DFT results

When subsurface S_i in Mo(110) (1.8 S atoms/nm², most stable site 2.15 to 4.3 Å deep) is calculated with BEEF-vdW on rescaled rev-vdW-DF2 geometries (remark: the same calculation in rev-vdW-DF2 missed its lab check on pure metals; metastable, as a structure with a displaced host atom lies over 1 eV lower), the absorption energy (S taken from gaseous H2S minus H2, negative if exothermic) is 4.22 eV and the energy relative to S on the surface is 7.14 eV.